Simulation summary

Compound  Space group  System  Theory  Remark  Result
Mg2CaSb2  #164  -  DFT (r2SCAN)  -  energy of the cheapest swap of two unlike atoms 1.56 eV
HfPd8  I4/mmm  (110) surface  DFT (r2SCAN)  on (110), next to Pd  barrier to splitting adsorbed H2S in r2SCAN 0.05 eV; energy of H2S's fragments side by side in r2SCAN -2.09 eV; transition-state energy for splitting H2S in r2SCAN -0.766 eV
YNa5O4  #71  -  hybrid DFT (HSE06)  -  computed band gap 3.58 eV
BaTeO3  #11  -  hybrid DFT (HSE06)  -  energy of formation -1.95 eV/atom